- gaseous Co(tBu-dad)2, name: bis(1,4-di-tert-butyl-1,4-diazabutadiene)cobalt: r2SCAN-D4//ωB97X-D3(BJ) (remark: the quartet is spin-contaminated, so the true gap may differ much) relative electronic energy of the quartet state (doublet = 0) 0.42 eV
- gaseous CoH(cod)⁻, doublet, anion of: (1,5-cyclooctadiene)hydridocobalt: B2GP-PLYP-D3(BJ)//ωB97X-D3(BJ) relative electronic energy of the quartet state (doublet = 0) 0.19 eV